First-principles data

LAK on r2SCAN geometries gives an In atom (bonded to 5 O; 3.52 Å from the defect) at an O vacancy holding one H (charge -1; as H on metal; the missing O was bonded to 3 In; nearest metals In at 1.8 Å, In at 2.0 Å, In at 3.0 Å, In at 3.5 Å and Zn at 3.5 Å) in amorphous In-Zn oxide (In:Zn = 2:1) (remark: such values missed their lab check, which had only other elements; a learned potential made the glass; it may ionize in a larger cell; metals trap two of the electrons, and in HSE06 such forms are almost never as stable as charge +1; includes a lasting rearrangement of the glass) a C_Q (e²qQ/h) of ¹¹⁵In of -182 MHz.

HSE06 on r2SCAN geometries predicts that an In atom (bonded to 5 O; 2.86 Å from the defect) at interstitial H (charge -1; as H on metal; nearest metals In at 1.9 Å, In at 2.0 Å, In at 2.9 Å, Zn at 3.1 Å and Zn at 3.4 Å) in a-In-Zn-O (cation ratio In:Zn = 5:1) (remark: such values missed their lab check, which had only other elements; a learned potential made the glass; usually not the lowest form at this charge) has a C_Q (e²qQ/h) of ¹¹⁵In of 289 MHz.